Computed values

Q: What does hybrid DFT (HSE06) give for C₁₈H₄F₁₀N₂O in P1?
A: The calculated Eg is 2.43 eV.

Q: What does hybrid DFT (HSE06) give for NaNi₂AtO₆ in R3?
A: The calculated Eg is 1.58 eV.

Task: estimate the r2SCAN+rVV10 result for In₂(BF₄)F in Cm.
Answer: calculated Eg 1.16 eV

Task: estimate the DFT (r2SCAN) result for EuV₂Al₂₀ in Fd3̄m.
Answer: calculated Eg 0.00 eV